DFT results

compound  case  theory  remark  result
amorphous Ga-Zn oxide (Ga:Zn = 2:1)  O atom (bonded to 2 Ga and 1 Zn; 3.01 Å from the defect) at interstitial H (charge -1; as H on metal; nearest metals Zn at 1.6 Å, Zn at 1.7 Å, Zn at 2.8 Å, Ga at 3.0 Å and Zn at 3.1 Å)  DFT-r2SCAN  such values missed their lab check; a learned potential made the glass; usually not the lowest form at this charge  ¹⁷O quadrupole coupling C_Q (eQV_zz/h) 4.68 MHz; EFG asymmetry parameter η 0.79
a-Ga2O3  O atom (bonded to 3 Ga; 2.74 Å from the defect) at an O vacancy holding two H (charge 0; as two H on metals; the missing O was bonded to 3 Ga; nearest metals Ga at 1.9 Å, Ga at 2.2 Å, Ga at 2.6 Å, Ga at 2.7 Å and Ga at 2.9 Å)  HSE06 on r2SCAN geometries  such values missed their lab check; a learned potential made the glass  ¹⁷O quadrupole coupling C_Q (eQV_zz/h) 3.60 MHz
amorphous In-Ga-Zn-O (In:Ga:Zn = 1:1:2)  O atom (bonded to 3 In and 1 Zn; 3.99 Å from the defect) at an O vacancy holding two H (charge +2; as one H on metal and a hydroxyl; the missing O was bonded to 1 In, 1 Ga and 2 Zn; nearest metals Zn at 2.0 Å, Zn at 2.0 Å, In at 2.2 Å, Ga at 2.4 Å and Zn at 3.4 Å)  DFT-r2SCAN  such values missed their lab check; a learned potential made the glass  ¹⁷O quadrupole coupling C_Q (eQV_zz/h) -2.63 MHz; EFG asymmetry parameter η 0.64
amorphous In-Ga-Zn-O (In:Ga:Zn = 2:1:1)  O atom (neighbours Ga at 1.87 Å (which has 5 O), In at 2.08 Å (4 O), In at 2.21 Å (5 O); 1.61 Å from the defect) at an O vacancy (charge +2; the missing O was bonded to 2 In, 1 Ga and 1 Zn; nearest metals In at 2.1 Å, Ga at 2.4 Å, In at 2.7 Å, Zn at 2.7 Å and In at 3.5 Å)  HSE06 on r2SCAN geometries  such values missed their lab check; a learned potential made the glass  ¹⁷O quadrupole coupling C_Q (eQV_zz/h) 5.03 MHz; EFG asymmetry parameter η 0.56
amorphous Ga-Zn mixed oxide with a molar Ga-to-Zn ratio of 1:1  O atom (bonded to 4 Zn; 3.20 Å from the defect) at an O vacancy (charge 0; the missing O was bonded to 2 Ga and 1 Zn; nearest metals Ga at 1.6 Å, Zn at 1.7 Å, Ga at 2.8 Å, Zn at 3.0 Å and Ga at 3.2 Å)  LAK on r2SCAN geometries  such values missed their lab check; a learned potential made the glass  ¹⁷O quadrupole coupling C_Q (eQV_zz/h) -3.75 MHz
amorphous In-Ga-Zn-O (In:Ga:Zn = 1:2:1)  O atom (bonded to 1 In and 2 Ga; 3.85 Å from the defect) at an O vacancy holding two H (charge 0; as two H on metals; the missing O was bonded to 1 In, 1 Ga and 1 Zn; nearest metals Zn at 1.8 Å, Ga at 2.1 Å, In at 2.6 Å, Ga at 3.1 Å and Ga at 3.2 Å)  HSE06 on r2SCAN geometries  such values missed their lab check; a learned potential made the glass  ¹⁷O quadrupole coupling C_Q (eQV_zz/h) 5.94 MHz
amorphous In-Ga mixed oxide with a molar In-to-Ga ratio of 1:5  O atom (bonded to 3 Ga; 3.30 Å from the defect) at an O vacancy (charge +2; the missing O was bonded to 3 Ga; nearest metals Ga at 1.8 Å, Ga at 2.0 Å, Ga at 2.3 Å, Ga at 2.5 Å and Ga at 3.2 Å)  HSE06 on r2SCAN geometries  such values missed their lab check; a learned potential made the glass; includes a lasting rearrangement of the glass  ¹⁷O quadrupole coupling C_Q (eQV_zz/h) 6.88 MHz
a-In2O3  O atom (bonded to 3 In; 3.45 Å from the defect) at an O vacancy holding two H (charge +2; as one H on metal and a hydroxyl; the missing O was bonded to 3 In; nearest metals In at 2.2 Å, In at 2.3 Å, In at 2.4 Å, In at 3.2 Å and In at 3.2 Å)  LAK on r2SCAN geometries  such values missed their lab check; a learned potential made the glass  ¹⁷O quadrupole coupling C_Q (eQV_zz/h) 5.64 MHz
amorphous In-Ga mixed oxide with a molar In-to-Ga ratio of 1:2  O atom (bonded to 3 Ga; 3.11 Å from the defect) at an O vacancy (charge +2; the missing O was bonded to 3 Ga; nearest metals Ga at 2.2 Å, Ga at 2.6 Å, Ga at 2.6 Å, Ga at 3.1 Å and Ga at 3.2 Å)  DFT-r2SCAN  such values missed their lab check; a learned potential made the glass; includes a lasting rearrangement of the glass; the sign means little, as η is near 1  ¹⁷O quadrupole coupling C_Q (eQV_zz/h) 5.49 MHz; EFG asymmetry parameter η 0.97
amorphous In-Zn mixed oxide with a molar In-to-Zn ratio of 1:2  O atom (bonded to 1 In and 3 Zn; 3.75 Å from the defect) at an O vacancy (charge +2; the missing O was bonded to 1 In and 3 Zn; nearest metals Zn at 1.8 Å, In at 2.5 Å, Zn at 2.5 Å, Zn at 2.6 Å and In at 3.3 Å)  DFT-r2SCAN  such values missed their lab check; a learned potential made the glass; includes a lasting rearrangement of the glass  ¹⁷O quadrupole coupling C_Q (eQV_zz/h) -1.88 MHz; EFG asymmetry parameter η 0.73
amorphous Ga-Zn mixed oxide with a molar Ga-to-Zn ratio of 1:5  O atom (bonded to 4 Zn; 3.34 Å from the defect) at an O vacancy (charge +2; the missing O was bonded to 1 Ga and 3 Zn; nearest metals Zn at 1.8 Å, Zn at 2.1 Å, Zn at 2.3 Å, Ga at 2.5 Å and Zn at 3.2 Å)  DFT-r2SCAN  such values missed their lab check; a learned potential made the glass  ¹⁷O quadrupole coupling C_Q (eQV_zz/h) -1.68 MHz; EFG asymmetry parameter η 0.64
amorphous In-Ga-Zn-O (In:Ga:Zn = 2:1:2)  O atom (bonded to 1 Ga and 2 Zn at 1.80 to 1.98 Å), quenched structure 6, no defects  DFT-r2SCAN  such values missed their lab check; a learned potential made the glass  ¹⁷O quadrupole coupling C_Q (eQV_zz/h) 5.17 MHz; EFG asymmetry parameter η 0.46
amorphous In-Ga-Zn oxide (In:Ga:Zn = 3:2:1)  O atom (bonded to 2 In, 1 Ga and 1 Zn; 3.22 Å from the defect) at an O vacancy (charge +2; the missing O was bonded to 1 In, 2 Ga and 1 Zn; nearest metals Zn at 2.4 Å, Ga at 2.5 Å, In at 2.8 Å, Ga at 2.9 Å and Ga at 3.5 Å)  LAK on r2SCAN geometries  such values missed their lab check; a learned potential made the glass  ¹⁷O quadrupole coupling C_Q (eQV_zz/h) -2.77 MHz
amorphous In-Ga-Zn oxide (In:Ga:Zn = 2:1:3)  O atom (bonded to 1 In, 1 Ga and 1 Zn; to 2 In, 1 Ga and 1 Zn without the defect; 2.18 Å from the defect) at interstitial H (charge +1; as a hydroxyl; nearest metals In at 2.5 Å, In at 2.7 Å, In at 2.8 Å, Zn at 2.9 Å and Zn at 3.1 Å)  HSE06 on r2SCAN geometries  such values missed their lab check; a learned potential made the glass  ¹⁷O quadrupole coupling C_Q (eQV_zz/h) 4.49 MHz
amorphous In-Ga-Zn oxide (In:Ga:Zn = 2:3:1)  O atom (bonded to 1 In, 1 Ga and 1 Zn; 2.73 Å from the defect) at an O vacancy (charge 0; the missing O was bonded to 3 In; nearest metals In at 1.4 Å, In at 2.1 Å, In at 2.2 Å, Ga at 3.1 Å and Zn at 3.3 Å)  LAK on r2SCAN geometries  such values missed their lab check; a learned potential made the glass  ¹⁷O quadrupole coupling C_Q (eQV_zz/h) 4.89 MHz
amorphous Ga-Zn mixed oxide with a molar Ga-to-Zn ratio of 5:1  O atom (of a hydroxyl; neighbours Ga at 1.86 Å (which has 4 O), Ga at 2.04 Å (5 O); H at 1.007 Å; 1.01 Å from the defect) at interstitial H (charge +1; as a hydroxyl; nearest metals Ga at 2.3 Å, Ga at 2.5 Å, Zn at 2.6 Å, Ga at 2.6 Å and Zn at 3.1 Å)  HSE06 on r2SCAN geometries  such values missed their lab check; a learned potential made the glass  ¹⁷O quadrupole coupling C_Q (eQV_zz/h) 5.51 MHz; EFG asymmetry parameter η 0.51